Calculated properties

At the DFT-r2SCAN level, Y4CoSi2 (yttrium cobalt silicide) (space group C2/m, No. 12) shows a largest atomic moment of 1.51 μB, a magnetisation of 0.05 T, a size of the spin polarisation at Fermi level of 20 % and a lead of parallel spins over the best other order of -59 meV per magnetic atom.

At the DFT-r2SCAN level, intermetallic Mn2NiGa (space group Fm-3m, No. 225) shows a largest atomic moment of 3.74 μB, a magnetisation of 1.80 T, a size of the spin polarisation at Fermi level of 36 % and a lead of parallel spins over the best other order of 44.6 meV per magnetic atom.

At the r2SCAN+U level, Fe3Ta2Mo2O12 (iron tantalum molybdenum oxide) (space group P1, No. 1) shows a largest atomic moment of 3.94 μB, a magnetisation of 0.42 T and a lead of parallel spins over the best other order of -151 meV per magnetic atom.

At the r2SCAN+U level, Li9Al13Cr6O30 (lithium aluminum chromium oxide) (space group P-1, No. 2) shows a largest atomic moment of 2.95 μB, a magnetisation of 0.00 T, a size of the spin polarisation at Fermi level of 0.00 % and a lead of parallel spins over the best other order of -290 meV per magnetic atom.

According to DFT-PBEsol, intermetallic Y2MgCo5Ni4 (space group R3m, No. 160) (remark: the magnetic order is undecided) has a largest atomic moment of 1.45 μB, a magnetisation of 0.00 T, a size of the spin polarisation at Fermi level of 0.00 % and a lead of parallel spins over the best other order of -3 meV per magnetic atom.

According to r2SCAN+U, CaNi4O6 (calcium nickel oxide) (space group Cmcm, No. 63) has a largest atomic moment of 1.46 μB, a magnetisation of 0.65 T, a size of the spin polarisation at Fermi level of 100 % and a lead of parallel spins over the best other order of 7 meV per magnetic atom.

According to DFT-r2SCAN, Sc2Mn3Ru (space group P63/mmc) (remark: the magnetic order is undecided) has a largest atomic moment of 3.27 μB, a magnetisation of 0.00 T, a size of the spin polarisation at Fermi level of 0.00 % and a lead of parallel spins over the best other order of -226.4 meV per magnetic atom.

According to DFT-r2SCAN, LiBa4LaIr2O12 (space group R-3m, No. 166) has a largest atomic moment of 1.13 μB, a magnetisation of 0.00 T and a lead of parallel spins over the best other order of -54 meV per magnetic atom.

According to r2SCAN+rVV10, MgCoCuZn2As3 (space group R-3m, No. 166) (remark: the magnetic order is undecided) has a largest atomic moment of 1.30 μB, a magnetisation of 0.00 T, a size of the spin polarisation at Fermi level of 0.00 % and a lead of parallel spins over the best other order of -0.5 meV per magnetic atom.

At the DFT-r2SCAN level, V2MnH6 (vanadium manganese hydride) (space group I4/mmm, No. 139) shows a largest atomic moment of 3.37 μB, a magnetisation of 0.00 T, a size of the spin polarisation at Fermi level of 0.00 % and a lead of parallel spins over the best other order of -104 meV per magnetic atom.

At the DFT-r2SCAN level, NiGa2ZrN4 (space group Pmn21) shows a largest atomic moment of 1.43 μB, a magnetisation of 0.00 T and a lead of parallel spins over the best other order of -38 meV per magnetic atom.

At the r2SCAN+U level, GdY3RuCl5 (gadolinium yttrium ruthenium chloride) (space group P1, No. 1) (remark: the magnetic order is undecided) shows a largest atomic moment of 7.04 μB and a magnetisation of 0.15 T.

According to DFT-r2SCAN, Sr3VSb3 (space group Cmme) has a largest atomic moment of 2.28 μB, a magnetisation of 0.00 T, a size of the spin polarisation at Fermi level of 0.00 % and a lead of parallel spins over the best other order of -4 meV per magnetic atom.

According to r2SCAN+rVV10, CoPt2Te4 (cobalt platinum telluride) (space group P3m1, No. 156) has a largest atomic moment of 2.16 μB and a size of the spin polarisation at Fermi level of 19 %.

At the r2SCAN+U level, ilmenite-type NiMnO3 (space group R-3, No. 148) shows a largest atomic moment of 2.57 μB, a magnetisation of 0.25 T and a lead of parallel spins over the best other order of -62.1 meV per magnetic atom. Experimentally, it has an ordered moment of 2.2 μB (for Mn, neutron diffraction) and a saturation magnetisation of 0.126 T (ilmenite, 298 K).

According to DFT-r2SCAN, intermetallic LaCr3Sn (space group P2_1/m, No. 11) has a largest atomic moment of 2.95 μB, a magnetisation of 0.01 T and a size of the spin polarisation at Fermi level of 7 %.

According to r2SCAN+rVV10, MnSb2Se5 (space group R-3m, No. 166) has a largest atomic moment of 3.68 μB, a magnetisation of 0.18 T, a size of the spin polarisation at Fermi level of 86 % and a lead of parallel spins over the best other order of 4 meV per magnetic atom.

According to DFT-r2SCAN, intermetallic Mn7Pd9 (space group I4/mmm, No. 139) has a largest atomic moment of 4.17 μB, a magnetisation of 0.22 T, a size of the spin polarisation at Fermi level of 28 % and a lead of parallel spins over the best other order of -149 meV per magnetic atom.

According to OFR2, intermetallic Fe4Co9Al3 (space group Pm-3m, No. 221) has a largest atomic moment of 2.86 μB, a magnetisation of 1.53 T, a size of the spin polarisation at Fermi level of 10 % and a lead of parallel spins over the best other order of 105 meV per magnetic atom.

According to r2SCAN+rVV10, Mn2VTe5 (manganese vanadium telluride) (space group P-1, No. 2) has a largest atomic moment of 4.03 μB, a magnetisation of 0.51 T, a size of the spin polarisation at Fermi level of 83 % and a lead of parallel spins over the best other order of 28 meV per magnetic atom.

According to r2SCAN+U, Cu3Co9O16 (space group C222) has a largest atomic moment of 2.45 μB, a magnetisation of 0.00 T and a lead of parallel spins over the best other order of -15 meV per magnetic atom.

At the r2SCAN+rVV10 level, BiZn2Mn2GaTe4 (space group R3m) shows a largest atomic moment of 4.33 μB, a magnetisation of 0.00 T and a lead of parallel spins over the best other order of -91 meV per magnetic atom.

At the DFT-r2SCAN level, KFeB3As (space group I4/mmm, No. 139) shows a largest atomic moment of 3.04 μB, a magnetisation of 0.00 T, a size of the spin polarisation at Fermi level of 0.00 % and a lead of parallel spins over the best other order of -241 meV per magnetic atom.

At the r2SCAN+rVV10 level, NpPd2Sb (neptunium palladium antimonide) (space group P6_3/mcm, No. 193) (remark: the magnetic order is undecided) shows a largest atomic moment of 3.64 μB, a magnetisation of 0.19 T and a size of the spin polarisation at Fermi level of 6 %.